DFT results

Formula; Case; Functional; Remark; Result
clean Mo(110) surface; inhibitor layer of butanethiol (bound by BuSH → C4H9S* + ½ H2), 1.54 nm² cell, 0.7 molecules per nm²; r2SCAN+rVV10; -; work function 4.15 eV
initially bare Al(111), after adsorbing 1.2 Cl per nm²; 0.83 nm² cell; r2SCAN+rVV10; this method missed its lab check on level shifts; "work function 4.82 eV; Φ(modified) − Φ(unmodified) 0.63 eV"